compound, space group, system, theory, remark, valence band maximum below the vacuum level [eV]
As1 In1, -, "(110) surface slab, ~9 Å thick, outermost As replaced by N", GGA-PBEsol, -, 4.87
AlBN2, R3m, "(11-20) surface, 5.7 Å film", GGA-PBEsol, -, 5.30
S1 Se1 Sn1 Zn1, R3m, "ultrathin sheet, 1L", MS2, doubtful, 5.76
ordered Si0.5Ge0.5(001), Pmma, H-capped slab of thickness 16.6 Å, HSEsol, -, 5.01